{"formula": "AsCo₂Te₂", "sg": "P6₃/mmc, #194", "xc": "r2SCAN+rVV10", "density [g/cm³]": 7.85, "energy above competing phases [meV/atom]": 43, "cohesive energy [eV/atom]": 3.78, "states at Fermi level [per eV per atom]": 0.47}